First-principles data

As2B2Ga2PSb in P2 was studied in DFT-r2SCAN (remark: without LO-TO splitting), where its highest zone-center phonon equals 620 cm-1. Within PET-OMat-S (machine-learned potential), Mg3Rh2Ni in Cmmm (remark: without LO-TO splitting) is found to have a highest zone-center phonon of 326 cm-1.